Computed values

Formula & Space group & Case & Method & Remark & Result \\
\hline
β-Ga$_2$O$_3$ & - & $\mathrm{Zn_{i}}$, in the lowest form on its migration path & PBEsol & a rival form or path lies close; not checked against measurements & relaxation volume ΔV$_{rel}$ of the +2 charge state, Fermi energy at the valence band edge 15.1 Å3; relaxation volume at charge +2, Fermi level at the bottom of the conduction band 29.7 Å3 \\
InGaZnO4 & P2/m & vacancy of Ga, with its cations ordered, in its lowest form at each charge & DD-r2SCAN & not checked against measurements & relaxation volume ΔV$_{rel}$ of the -3 charge state, Fermi energy at the valence band edge 4.8 Å3; relaxation volume at charge -3, Fermi level at the bottom of the conduction band -6.2 Å3; rate of change of the formation energy with equibiaxial tensile strain in (001), charge -3, Fermi level at the top of the valence band -275 meV/%; formation energy strain slope, uniaxial tension ∥ [100], q = -3, E$_F$ − E$_{VBM}$ = 0 -41 meV/% \\
4H-SiC & - & $\mathrm{P_{Si}}$–$\mathrm{F_{C}}$ center, in its lowest form at each charge & r²SCAN & not checked against measurements & relaxation volume ΔV$_{rel}$ of the +1 charge state, Fermi energy at the valence band edge 5.9 Å3; relaxation volume at charge +1, Fermi level at the bottom of the conduction band 6.3 Å3; rate of change of the formation energy with equibiaxial tensile strain in (001), charge +1, Fermi level at the top of the valence band -217 meV/%; minimum ∂E$_{form}$/∂ε over orientations, uniaxial tension along [100] with lateral relaxation, charge state +1, Fermi level at E$_v$ -116 meV/%; strain coefficient of the formation energy (tension positive) for uniaxial loading along [100] with free lateral relaxation, most positive over orientations, charge +1, Fermi level at E$_V$ -67 meV/% \\
cubic Sc2O3 & Ia-3 & interstitial H next to interstitial H, in its lowest form at each charge & r²SCAN & not checked against measurements & relaxation volume in charge state 0 4.3 Å3; (dE_f/dε_∥)_min over orientations, (001) biaxial strain, tension positive, q = 0 -61 meV/%; biaxial strain coefficient of the defect formation energy ((001) plane, tensile positive), highest value over all orientations, charge state 0 -40 meV/%; minimum ∂E$_{form}$/∂ε over orientations, uniaxial tension along [110] with lateral relaxation, charge state 0 -33 meV/%; rate of change of the formation energy with uniaxial-stress tensile strain along [110], q = 0, highest value over orientations 2 meV/% \\
sinoite (Si$_2$N$_2$O) & - & $\mathrm{Mn_{Si}}$, in its lowest form at each charge & DD-r2SCAN & not checked against measurements & relaxation volume ΔV$_{rel}$ of the -2 charge state, Fermi energy at the valence band edge 16.5 Å3; relaxation volume at charge -2, Fermi level at the bottom of the conduction band -3.8 Å3 \\
diamond (C) & - & $\mathrm{Os_{C}}$, in its lowest form at each charge & DD-r2SCAN & - & relaxation volume ΔV$_{rel}$ of the -1 charge state, Fermi energy at the valence band edge 14.5 Å3; relaxation volume at charge -1, Fermi level at the bottom of the conduction band 13.6 Å3; rate of change of the formation energy with equibiaxial tensile strain in (001), charge -1, Fermi level at the top of the valence band -756 meV/%; minimum ∂E$_{form}$/∂ε over orientations, uniaxial tension along [110] with lateral relaxation, charge state -1, Fermi level at E$_v$ -395 meV/%; strain coefficient of the formation energy (tension positive) for uniaxial loading along [110] with free lateral relaxation, most positive over orientations, charge -1, Fermi level at E$_V$ -354 meV/% \\
bixbyite In$_2$O$_3$ & - & $\mathrm{Y_{In}}$, in its lowest form at each charge & DD-r2SCAN & not checked against measurements & relaxation volume ΔV$_{rel}$ of the +1 charge state, Fermi energy at the valence band edge 7.0 Å3; relaxation volume at charge +1, Fermi level at the bottom of the conduction band 12.7 Å3 \\
hafnon (HfSiO$_4$) & - & $\mathrm{Al_{i}}$, in the lowest form on its migration path & PBEsol & not checked against measurements & relaxation volume ΔV$_{rel}$ of the +3 charge state, Fermi energy at the valence band edge 8.8 Å3; relaxation volume at charge +3, Fermi level at the bottom of the conduction band 19.8 Å3 \\
cubic W & Im$\bar{3}$m & $\mathrm{F_{i}}$, most stable site, F next to 4 W & r²SCAN & rough, from a coarse k-mesh & V$_{rel}$ 11.0 Å3 \\
zinc-blende BAs & - & $\mathrm{H_{i}}$, in its lowest form at each charge & HSE06 & not checked against measurements & relaxation volume in charge state 0 8.7 Å3; slope of the defect formation energy versus biaxial strain in the (001) plane (tensile positive) for charge state 0 -120 meV/%; minimum ∂E$_{form}$/∂ε over orientations, uniaxial tension along [110] with lateral relaxation, charge state 0 -107 meV/%; rate of change of the formation energy with uniaxial-stress tensile strain along [110], q = 0, highest value over orientations -10 meV/% \\
cubic CoSi & P2$_1$3 & $\mathrm{Rh_{Co}}$ & r²SCAN & - & relaxation volume in a 216-site supercell 5.5 Å3; shortest defect–Si distance 2.36 Å; Bader charge of the Rh defect atom -1.26 e \\
rock-salt MgO & - & $\mathrm{H_{i}}$–$\mathrm{B_{Mg}}$ center, in its lowest form at each charge & DD-r2SCAN & not checked against measurements & relaxation volume in charge state 0 4.3 Å3; slope of the defect formation energy versus biaxial strain in the (001) plane (tensile positive) for charge state 0 -68 meV/%; minimum ∂E$_{form}$/∂ε over orientations, uniaxial tension along [110] with lateral relaxation, charge state 0 -70 meV/%; rate of change of the formation energy with uniaxial-stress tensile strain along [110], q = 0, highest value over orientations 6 meV/% \\
Ag & Fm-3m & S on Ag's site at the intrinsic stacking fault on (111) & r2SCAN (VASP) & - & relaxation volume far from the fault 1.7 Å3 \\
rhombohedral CaSi$_2$ & R$\bar{3}$m & nitrogen displaced off-center from the silicon lattice site, the 6c Si site whose nearest neighbor is Si at 2.43 Å & r²SCAN & a host atom left its site as it relaxed & relaxation volume in a 192-site supercell -9.6 Å3; shortest defect–Si distance 1.87 Å; off-center displacement of the N defect atom 0.80 Å; Bader charge of the N defect atom -2.18 e \\
cubic Y$_2$O$_3$ & Ia$\bar{3}$ & $\mathrm{H_{i}}$–$\mathrm{H_{i}}$ center, in its lowest form at each charge & HSE06 & the pair may not be bound; not checked against measurements & relaxation volume ΔV$_{rel}$ of the +2 charge state, Fermi energy at the valence band edge 6.0 Å3; relaxation volume at charge +2, Fermi level at the bottom of the conduction band 15.3 Å3; lowest (most negative or least positive) strain derivative of the formation energy among defect orientations, (001) biaxial tension, charge state +2, Fermi level at the valence band maximum -99 meV/%; (dE_f/dε_∥)_max over orientations, (001) biaxial strain, tension positive, q = +2, E$_F$ = E$_{VBM}$ -36 meV/%; minimum ∂E$_{form}$/∂ε over orientations, uniaxial tension along [110] with lateral relaxation, charge state +2, Fermi level at E$_v$ -59 meV/%; strain coefficient of the formation energy (tension positive) for uniaxial loading along [110] with free lateral relaxation, most positive over orientations, charge +2, Fermi level at E$_V$ -11 meV/% \\
tetragonal CuAl$_2$ & I4/mcm & $\mathrm{O_{i}}$ & r²SCAN & - & relaxation volume in a 192-site supercell 6.2 Å3; shortest defect–Al distance 1.92 Å \\
cubic Ni$_3$Si & Pm$\bar{3}$m & nitrogen displaced off-center from the silicon lattice site & r²SCAN & another form has nearly the same energy & relaxation volume in a 216-site supercell 2.3 Å3; shortest defect–Ni distance 1.78 Å; off-center displacement of the N defect atom 0.94 Å; Bader charge of the N defect atom -0.96 e \\
tetragonal Os$_2$Al$_3$ & I4/mmm & $\mathrm{V_{Al}}$, the 4e Al site & r²SCAN & - & relaxation volume in a 245-site supercell -6.5 Å3; minimum distance between the vacant lattice site and Os 2.48 Å \\
wurtzite GaN & - & $\mathrm{Ti_{i}}$, in the lowest form on its migration path & r²SCAN & not checked against measurements & relaxation volume ΔV$_{rel}$ of the +2 charge state, Fermi energy at the valence band edge 15.2 Å3; relaxation volume at charge +2, Fermi level at the bottom of the conduction band 26.6 Å3 \\
cubic Al$_3$Sc & Pm$\bar{3}$m & H at a vacancy trap on the Al sublattice, H next to 1 Al and 2 Sc & r²SCAN & rough, from a coarse k-mesh & V$_{rel}$ -0.9 Å3 \\
fcc Ir & Fm$\bar{3}$m & $\mathrm{Cr_{Ir}}$ & r²SCAN & the same calculation in PBEsol missed its lab check & V$_{rel}$ -1.5 Å3; dE_f/dε for biaxial strain in the (111) plane, tension positive 53 meV/%; strain coefficient of the formation energy for uniaxial stress along [100], tension positive 16 meV/% \\
alpha-Al$_2$O$_3$ & R$\bar{3}$c & $\mathrm{Ge_{i}}$, in the lowest form on its migration path & PBEsol & not checked against measurements & relaxation volume in charge state 0 30.4 Å3 \\
fcc Rh & - & $\mathrm{V_{Rh}}$–$\mathrm{Re_{Rh}}$ center, in the lowest form on its migration path & PBEsol & a rival form or path lies close; this method missed its lab check & V$_{rel}$ -3.9 Å3 \\
cubic NbC & Fm$\bar{3}$m & H at a vacancy trap on the C sublattice, H next to 6 Nb & r²SCAN & rough, from a coarse k-mesh & V$_{rel}$ -0.5 Å3 \\